Simulation summary

formula	space group	system	method	remark	result
ordered Mg<sub>0.5</sub>Zn<sub>0.5</sub>Se	P-4m2	F interstitial (F<sub>i</sub>), atomically ordered alloy, each species in equilibrium with its pure elemental phase	r2SCAN+rVV10 with HSE06 band edges	a lower state may be missing; not checked against measurements	formation energy with Fermi level in mid gap -3.19 eV; most stable charge with Fermi level in mid gap -1 e
MoF<sub>6</sub>* + Si* → MoF<sub>5</sub>* + SiF* on Si-terminated Mo<sub>3</sub>Si(110) with a Si precoverage of 8.9 per nm²	-	1.35 nm² surface supercell	harmonic transition-state theory on r2SCAN+rVV10//rev-vdW-DF2	the same calculation in rev-vdW-DF2 missed its lab check on clean surfaces' barriers; the barrier may be far too high, as the path may not begin at the reactant's lowest pose; the barrier may be too low, as DFT didn't follow the whole path; DFT didn't follow the whole path; may be too fast, as any rise to the separated fragments isn't counted	log10 of the forward rate constant in s⁻¹ (200 °C, per site at unit coverages) -6.6; log10 of the forward rate constant in s⁻¹ (300 °C, per site at unit coverages) -3.2; log10 of the forward rate constant in s⁻¹ (400 °C, per site at unit coverages) -0.8
amorphous In-Ga oxide (In:Ga = 1:5)	-	O atom (bonded to 1 In and 2 Ga; 3.63 Å from the defect) (the lower in coupling of 2 such) at an O vacancy (charge 0; the missing O was bonded to 3 Ga; nearest metals Ga at 1.4 Å, Ga at 1.6 Å, Ga at 2.8 Å, Ga at 3.2 Å and Ga at 3.4 Å)	r2SCAN	such values missed their lab check; a learned potential made the glass	quadrupole coupling C_Q of ¹⁷O -3.54 MHz; field-gradient asymmetry η 0.32
gas-phase ligand exchange Sc(acac)3 + AlH3 → ScH(acac)2 + AlH2(acac)	-	acac: acetylacetonate	PW6B95-D3(BJ) on a saddle from the learned potential OrbMol-v2	not checked against measurements; DFT didn't confirm this saddle	transition-state electronic energy relative to the separated reactants (singlet path) -48.3 kJ/mol
Ge4Se3S	P-1	Ag on Ge's site, an ordered alloy, on the 2i site with 1 S + 2 Se neighbours at a mean 2.53 Å	r2SCAN+rVV10 with HSE06 band edges	a charge may not be stable; a lower state may be missing; a further charge may be stable; this method missed its lab check	lowest stable charge -3 e
single Hf_Si defect in the first atomic layer of Ni/Si-terminated NiSi(010)	-	lattice constants ordered b < a < c	rev-vdW-DF2	this method missed its lab check on pure metals	substitution energy (Hf taken from solid Hf, Si returned to solid Si) -0.11 eV; segregation energy (from the like site 5.0 Å deep, negative if this site is favored) -0.90 eV
Zn+Sn co-substituted rocksalt AlN (cation-site fractions: 25% Zn, 25% Sn)	-	fully relaxed, single Al<sub>24</sub>Zn<sub>12</sub>Sn<sub>12</sub>N<sub>48</sub> SQS	r2SCAN+rVV10	-	effective coordination number of Al 5.6; mean bond length of Al 2.060 Å; effective coordination number of Sn 5.9; mean bond length of Sn 2.156 Å; effective coordination number of Zn 5.6; mean bond length of Zn 2.186 Å
gaseous GeHBr2	-	name: dibromogermyl radical	binary-encounter-Bethe (BEB) theory on G0W0 levels//ωB97X-D3(BJ)	this method missed its lab check	peak total electron-impact ionization cross section 12.7 Å²
wurtzite GaN	P63mc	interstitial Au, charge 0, spin 1/2, about C1 symmetry, nucleus: Au with 2 N at 1.99 to 2.04 Å and 5 Ga at 2.29 to 2.69 Å, part of the defect, 2.29 Å from the atom with the most spin	DD-PBE0 on HSE06 geometries	transition-metal guests' couplings missed their lab check	isotropic ¹⁹⁷Au hyperfine coupling a 12.8 MHz; axial ¹⁹⁷Au hyperfine coupling b (A∥ = a + 2b) 0.78 MHz
Cl-decorated (21-31) twin boundary in hcp Ru	-	solute swapped for a Ru atom 0.9 Å from the plane of the boundary, one per 0.93 nm² of boundary area	r2SCAN	this method missed its lab check	segregation energy from a substitutional site in bulk Ru (negative if bound) -1.96 eV
bare W(110)	-	one impact of a neutral 50 eV Ar atom, incident along the normal, aimed at a point 0.1 Å from the middle of the widest gap between the top atoms, on a line that passes 1.57 Å from W at the top and 1.73 Å from W at the top, slab at 0 K, depths below the host's highest atom, negative above it	r2SCAN molecular dynamics	one trajectory, not a mean	kinetic energy of the projectile (at 28.1 fs) 21.08 eV; kinetic energy of the projectile (at 34.8 fs) 16.00 eV; kinetic energy of the projectile (at 39.3 fs) 2.74 eV; kinetic energy of the projectile (at 61 fs) 5.40 eV; kinetic energy of the projectile (at 93 fs) 8.96 eV; kinetic energy of the projectile (at 112.5 fs) 9.30 eV
Mn substituting for Al at the Σ5 (210)[001] symmetric tilt grain boundary in CsCl-type NiAl	-	one solute atom per 0.73 nm²	r2SCAN	not checked against measurements; the host has moments that may be an artifact	Rice-Wang change in the work of separation per solute atom (negative if embrittling) (solute left where the cleavage finds it) 0.32 eV; change in the work of separation per area (solute left where the cleavage finds it) 0.07 J/m²; free-surface segregation energy from a substitutional site in bulk NiAl (negative if bound) (solute left where the cleavage finds it) -0.05 eV